DFT results

Within r²SCAN, a neutral vacancy on the copper sublattice (V$_{\mathrm{Cu}}$) in orthorhombic AgCu$_{2}$La$_{2}$ (Cmmm, orthorhombic) is found to have a change of the net moment by a vacancy of 0.00 μB.